Calculated properties

## free pair of neutral technetium atoms, lowest electronic state found, relative to the separated-atom limit
scalar-relativistic ωB97M-V results
remark: not checked against measurements
interaction energy (0.7 Å apart): 895.4 eV
interaction energy (0.8 Å apart): 524.4 eV
interaction energy (0.9 Å apart): 304.1 eV
interaction energy (1 Å apart): 178.1 eV
interaction energy (1.1 Å apart): 104.8 eV
interaction energy (1.2 Å apart): 60.79 eV

## isolated neutral Ne–Ag atom pair, lowest electronic state found, relative to the separated-atom limit
scalar-relativistic MP2 results
remark: not checked against measurements
interaction energy (0.5 Å apart): 933.3 eV
interaction energy (0.6 Å apart): 521.2 eV
interaction energy (0.7 Å apart): 308.8 eV
interaction energy (0.8 Å apart): 191.4 eV
interaction energy (0.9 Å apart): 122.1 eV
interaction energy (1 Å apart): 79.12 eV

## an isolated pair of neutral Ag and Cs atoms, lowest electronic state found, relative to the separate atoms
scalar-relativistic ωB97M-V results
remark: not checked against measurements
interaction energy (0.35 Å apart): 9400.5 eV
interaction energy (0.4 Å apart): 6549.2 eV
interaction energy (0.45 Å apart): 4744.0 eV
interaction energy (0.5 Å apart): 3513.5 eV
interaction energy (0.6 Å apart): 1982.9 eV
interaction energy (0.7 Å apart): 1158.2 eV

## an isolated pair of neutral W and Ir atoms, lowest electronic state found, relative to the separate atoms
scalar-relativistic LDA results
remark: not checked against measurements; lacks spin-orbit coupling, which matters here
interaction energy (1.8 Å apart): -4.513 eV
interaction energy (2 Å apart): -7.114 eV

## isolated neutral Li–Mo atom pair, lowest electronic state found, relative to the separated-atom limit
scalar-relativistic ωB97M-V results
remark: not checked against measurements
interaction energy (2.4 Å apart): -0.972 eV

## isolated neutral Nb–Ir atom pair, lowest electronic state found, relative to the separated-atom limit
scalar-relativistic LDA results
remark: not checked against measurements
interaction energy (0.35 Å apart): 10551.9 eV
interaction energy (0.4 Å apart): 7241.9 eV
interaction energy (0.45 Å apart): 5057.1 eV
interaction energy (0.5 Å apart): 3572.2 eV
interaction energy (0.6 Å apart): 1912.9 eV
interaction energy (0.7 Å apart): 1099.0 eV

## isolated neutral Na–Mn atom pair, lowest electronic state found, relative to the separated-atom limit
scalar-relativistic CCSD(T) results
remark: not checked against measurements; less sure, as one determinant describes the pair poorly
interaction energy (1.6 Å apart): 6.447 eV
interaction energy (1.8 Å apart): 3.845 eV

## an isolated pair of neutral Ne and Fe atoms, lowest electronic state found, relative to the separate atoms
scalar-relativistic CCSD(T) results
remark: not checked against measurements
interaction energy (1 Å apart): 44.73 eV
interaction energy (1.1 Å apart): 28.37 eV
interaction energy (1.2 Å apart): 18.21 eV
interaction energy (1.3 Å apart): 11.46 eV
interaction energy (1.4 Å apart): 7.228 eV
interaction energy (1.5 Å apart): 4.668 eV

## isolated neutral Nb–Sn atom pair, lowest electronic state found, relative to the separated-atom limit
scalar-relativistic r²SCAN results
remark: not checked against measurements
interaction energy (0.35 Å apart): 8166.7 eV
interaction energy (0.4 Å apart): 5602.9 eV
interaction energy (0.45 Å apart): 3995.8 eV
interaction energy (0.5 Å apart): 2956.0 eV
interaction energy (0.6 Å apart): 1705.7 eV
interaction energy (0.7 Å apart): 1003.1 eV

## isolated neutral Lu–Pt atom pair, lowest electronic state found, relative to the separated-atom limit
scalar-relativistic CCSD(T) results
remark: not checked against measurements; lacks spin-orbit coupling, which matters here
interaction energy (1.1 Å apart): 167.1 eV
interaction energy (1.2 Å apart): 101.8 eV
interaction energy (1.3 Å apart): 61.68 eV
interaction energy (1.4 Å apart): 36.54 eV
interaction energy (1.5 Å apart): 20.67 eV
interaction energy (1.6 Å apart): 10.60 eV

## isolated neutral Rb–Te atom pair, lowest electronic state found, relative to the separated-atom limit
scalar-relativistic MP2 results
remark: not checked against measurements
interaction energy (0.9 Å apart): 374.0 eV
interaction energy (1 Å apart): 245.5 eV
interaction energy (1.1 Å apart): 166.8 eV
interaction energy (1.2 Å apart): 115.4 eV
interaction energy (1.3 Å apart): 80.11 eV
interaction energy (1.4 Å apart): 55.66 eV

## isolated neutral S–Ca atom pair, lowest electronic state found, relative to the separated-atom limit
scalar-relativistic MP2 results
remark: not checked against measurements
interaction energy (0.15 Å apart): 11147.6 eV
interaction energy (0.2 Å apart): 6395.4 eV
interaction energy (0.25 Å apart): 4073.0 eV
interaction energy (0.3 Å apart): 2806.1 eV
interaction energy (0.35 Å apart): 1931.3 eV
interaction energy (0.4 Å apart): 1364.8 eV

## isolated neutral He–B atom pair, lowest electronic state found, relative to the separated-atom limit
scalar-relativistic Hartree-Fock results
remark: not checked against measurements
interaction energy (0.25 Å apart): 218.2 eV
interaction energy (0.3 Å apart): 153.7 eV
interaction energy (0.35 Å apart): 110.1 eV
interaction energy (0.4 Å apart): 79.65 eV
interaction energy (0.45 Å apart): 58.10 eV
interaction energy (0.5 Å apart): 42.66 eV

## isolated neutral N–Ar atom pair, lowest electronic state found, relative to the separated-atom limit
scalar-relativistic Hartree-Fock results
remark: not checked against measurements
interaction energy (0.8 Å apart): 77.92 eV
interaction energy (0.9 Å apart): 46.44 eV
interaction energy (1 Å apart): 28.65 eV
interaction energy (1.1 Å apart): 18.60 eV
interaction energy (1.2 Å apart): 12.88 eV
interaction energy (1.3 Å apart): 9.598 eV

## isolated neutral Ge–Rb atom pair, lowest electronic state found, relative to the separated-atom limit
scalar-relativistic LDA results
remark: not checked against measurements
interaction energy (2.2 Å apart): 0.808 eV
interaction energy (2.4 Å apart): -0.456 eV
interaction energy (2.6 Å apart): -1.201 eV

## isolated neutral Mn–Te atom pair, lowest electronic state found, relative to the separated-atom limit
scalar-relativistic CCSD(T) results
remark: not checked against measurements
interaction energy (0.7 Å apart): 641.3 eV
interaction energy (0.8 Å apart): 400.4 eV
interaction energy (0.9 Å apart): 259.4 eV
interaction energy (1 Å apart): 169.5 eV
interaction energy (1.1 Å apart): 109.8 eV
interaction energy (1.2 Å apart): 71.67 eV

## an isolated pair of neutral K and Y atoms, lowest electronic state found, relative to the separate atoms
scalar-relativistic r²SCAN results
remark: not checked against measurements
interaction energy (2 Å apart): 4.219 eV
interaction energy (2.2 Å apart): 2.112 eV
interaction energy (2.4 Å apart): 1.016 eV
interaction energy (2.6 Å apart): 0.399 eV
interaction energy (2.8 Å apart): 0.033 eV
interaction energy (3 Å apart): -0.174 eV

## isolated neutral Sb–Hf atom pair, lowest electronic state found, relative to the separated-atom limit
scalar-relativistic MP2 results
remark: not checked against measurements; lacks spin-orbit coupling, which matters here
interaction energy (1.1 Å apart): 182.7 eV
interaction energy (1.2 Å apart): 120.3 eV
interaction energy (1.3 Å apart): 79.52 eV
interaction energy (1.4 Å apart): 52.71 eV
interaction energy (1.5 Å apart): 34.76 eV
interaction energy (1.6 Å apart): 22.78 eV

## isolated neutral Ti–Zn atom pair, lowest electronic state found, relative to the separated-atom limit
scalar-relativistic r²SCAN results
remark: not checked against measurements
interaction energy (0.2 Å apart): 11979.3 eV
interaction energy (0.25 Å apart): 7275.1 eV
interaction energy (0.3 Å apart): 4692.2 eV
interaction energy (0.35 Å apart): 3199.3 eV
interaction energy (0.4 Å apart): 2281.9 eV
interaction energy (0.45 Å apart): 1632.5 eV

## isolated neutral Cu–Ru atom pair, lowest electronic state found, relative to the separated-atom limit
scalar-relativistic ωB97M-V results
remark: not checked against measurements
interaction energy (1.3 Å apart): 29.00 eV
interaction energy (1.4 Å apart): 17.98 eV
interaction energy (1.5 Å apart): 11.10 eV
interaction energy (1.6 Å apart): 6.506 eV
interaction energy (1.8 Å apart): 1.302 eV
interaction energy (2 Å apart): -0.841 eV

## isolated neutral Li–Ni atom pair, lowest electronic state found, relative to the separated-atom limit
scalar-relativistic CCSD(T) results
remark: not checked against measurements
interaction energy (0.3 Å apart): 712.8 eV
interaction energy (0.35 Å apart): 479.8 eV
interaction energy (0.4 Å apart): 336.1 eV
interaction energy (0.45 Å apart): 243.5 eV
interaction energy (0.5 Å apart): 180.8 eV
interaction energy (0.6 Å apart): 103.1 eV

## isolated neutral Sc–Sn atom pair, lowest electronic state found, relative to the separated-atom limit
scalar-relativistic r²SCAN results
remark: not checked against measurements
interaction energy (1.2 Å apart): 73.48 eV
interaction energy (1.3 Å apart): 49.42 eV
interaction energy (1.4 Å apart): 33.18 eV
interaction energy (1.5 Å apart): 21.93 eV
interaction energy (1.6 Å apart): 14.27 eV
interaction energy (1.8 Å apart): 5.513 eV

## an isolated pair of neutral Mo and La atoms, lowest electronic state found, relative to the separate atoms
scalar-relativistic r²SCAN results
remark: not checked against measurements; r2SCAN's free La atom has a configuration that isn't the lowest in CCSD(T)
interaction energy (1.1 Å apart): 162.8 eV
interaction energy (1.2 Å apart): 103.2 eV
interaction energy (1.3 Å apart): 64.72 eV
interaction energy (1.4 Å apart): 39.24 eV
interaction energy (1.5 Å apart): 22.94 eV
interaction energy (1.6 Å apart): 12.54 eV

## an isolated pair of neutral Ta atoms, lowest electronic state found, relative to the separate atoms
scalar-relativistic r²SCAN results
remark: not checked against measurements; lacks spin-orbit coupling, which matters here
interaction energy (1.8 Å apart): -0.528 eV
interaction energy (2 Å apart): -3.449 eV

## isolated neutral Fe–Rh atom pair, lowest electronic state found, relative to the separated-atom limit
scalar-relativistic Hartree-Fock results
remark: not checked against measurements
interaction energy (2 Å apart): 2.014 eV

## isolated neutral Pd–Hf atom pair, lowest electronic state found, relative to the separated-atom limit
scalar-relativistic PBE0 results
remark: not checked against measurements; lacks spin-orbit coupling, which matters here
interaction energy (1.1 Å apart): 136.5 eV
interaction energy (1.2 Å apart): 83.70 eV
interaction energy (1.3 Å apart): 51.06 eV
interaction energy (1.4 Å apart): 30.46 eV
interaction energy (1.5 Å apart): 17.44 eV
interaction energy (1.6 Å apart): 9.282 eV

## an isolated pair of neutral Na and Sb atoms, lowest electronic state found, relative to the separate atoms
scalar-relativistic MP2 results
remark: not checked against measurements
interaction energy (0.2 Å apart): 10075.8 eV
interaction energy (0.25 Å apart): 6203.9 eV
interaction energy (0.3 Å apart): 4109.4 eV
interaction energy (0.35 Å apart): 2867.3 eV
interaction energy (0.4 Å apart): 2043.8 eV
interaction energy (0.45 Å apart): 1473.3 eV

## isolated neutral Be–Ne atom pair, lowest electronic state found, relative to the separated-atom limit
scalar-relativistic MP2 results
remark: not checked against measurements
interaction energy (1.2 Å apart): 3.912 eV
interaction energy (1.3 Å apart): 2.800 eV
interaction energy (1.4 Å apart): 2.138 eV
interaction energy (1.5 Å apart): 1.716 eV
interaction energy (1.6 Å apart): 1.419 eV
interaction energy (1.8 Å apart): 0.991 eV

## isolated neutral Na–Se atom pair, lowest electronic state found, relative to the separated-atom limit
scalar-relativistic Hartree-Fock results
remark: not checked against measurements
interaction energy (1.8 Å apart): 2.798 eV
interaction energy (2 Å apart): 0.678 eV
interaction energy (2.2 Å apart): -0.619 eV

## isolated neutral He–Au atom pair, lowest electronic state found, relative to the separated-atom limit
scalar-relativistic r²SCAN results
remark: not checked against measurements
interaction energy (0.35 Å apart): 717.5 eV
interaction energy (0.4 Å apart): 505.9 eV
interaction energy (0.45 Å apart): 363.2 eV
interaction energy (0.5 Å apart): 265.0 eV
interaction energy (0.6 Å apart): 147.5 eV
interaction energy (0.7 Å apart): 86.13 eV

## an isolated pair of neutral Se atoms, lowest electronic state found, relative to the separate atoms
scalar-relativistic ωB97M-V results
remark: not checked against measurements
interaction energy (0.25 Å apart): 11680.0 eV
interaction energy (0.3 Å apart): 7526.8 eV
interaction energy (0.35 Å apart): 5027.5 eV
interaction energy (0.4 Å apart): 3517.3 eV
interaction energy (0.45 Å apart): 2509.4 eV
interaction energy (0.5 Å apart): 1832.2 eV

## isolated neutral In–Re atom pair, lowest electronic state found, relative to the separated-atom limit
scalar-relativistic ωB97M-V results
remark: not checked against measurements
interaction energy (0.4 Å apart): 8130.2 eV
interaction energy (0.45 Å apart): 5616.5 eV
interaction energy (0.5 Å apart): 3997.4 eV
interaction energy (0.6 Å apart): 2179.8 eV
interaction energy (0.7 Å apart): 1249.4 eV
interaction energy (0.8 Å apart): 732.8 eV